{"formula": "Ta5Nb3AlGaGe2", "sg": "P1, #1", "xc": "vdW-DF2", "electronic density of states near the Fermi level (within about 0.4 eV) [states/eV per atom]": 0.715, "energy of mixing ΔE_mix (reference states: Ta8AlGaGe2 and Nb8AlGaGe2, both in space group P422) [meV/atom]": -2.311}